Simulation summary

When MgGa14N16Po (space group I4/mmm, tetragonal) (NM calculation) is calculated with r2SCANh, the calculated density is 7.60 g cm⁻³.
When orthorhombic calcium titanate (space group Pnma, orthorhombic) is calculated with r2SCAN (on a learned potential's structures, which DFT didn't relax again where its forces were small, with any size correction from that potential's own relaxations), the diffusion barrier of interstitial copper along the most favourable path is 0.488 eV.
We ran r²SCAN on CsK3Li12Si4O16 (space group I4/m, tetragonal) and found that its formation energy from the elements is -2.48 eV atom⁻¹.
We ran r2SCAN+rVV10 on Mg2HgSe3 (space group Cmc21) and found that its ionisation energy of a hydrogen-like donor is 31.6 meV, its effective donor Bohr radius a_D is 23.6 Å and its static dielectric constant for point-charge screening is 9.7.
When BiZr2O2 (space group I4/mmm) is calculated with r²SCAN, the formation energy from the elements is -2.37 eV atom⁻¹.
When PbBi2Se4 (lead bismuth selenide) (space group R-3m, rhombohedral) is calculated with the RPA on parting layers (on PBEsol's orbitals, with r2SCAN+rVV10's spacing and relaxation), the RPA exfoliation energy is 16.7 meV/Å^2.
When the dilute limit of N doping in HfNb5C6 (hafnium niobium carbide) (space group C2/m, monoclinic) is calculated with r²SCAN, the heat of solution of nitrogen on the carbon sublattice is -1.30 eV, the solution energy of N on the C site at saturation is 0.56 eV and the misfit volume of substitutional nitrogen on the carbon sublattice is -0.7 Å³.
When a (023) slab of dititanium nitride (Ti2N) (space group Cmcm, orthorhombic) is calculated with r²SCAN, the surface energy γ is 1.96 J/m².
When the (221) surface of Rb2AgErCl6 (space group Fm-3m) is calculated with r2SCAN+rVV10, the surface energy γ is 0.35 J/m².
We ran r²SCAN on Lu3BiO6 (space group R-3) and found that its formation energy from the elements is -3.11 eV atom⁻¹.
We ran r²SCAN on a S_i center in Sr4Pd5Zn3 intermetallic (space group P-6m2, hexagonal) and found that its change in total magnetization of the cell upon insertion of one S atom is 0.00 μB.
When HgCdTeSe (space group R3m, rhombohedral) is calculated with derived from HSE06, and from the study of doping limits (r2SCAN+rVV10, against HSE06's band edges), the energy span from the hole-doping limit to the electron-doping limit is 1.29 eV.